crystal & case & functional & bond length In-C [Å] & bond length In-O (to the surface) [Å] & height above the adsorbate-free surface's top heavy atom [Å] \\
\hline
hydroxylated MgO(111) substrate with 13.1 × 10¹⁴ bridging OH groups/cm² & In atom (bonded to 3 C, and to O of the surface) of intact adsorbed InMe3, coverage 1.09 per nm² & r²SCAN+rVV10 & 2.20 & 2.28 & 2.5 \\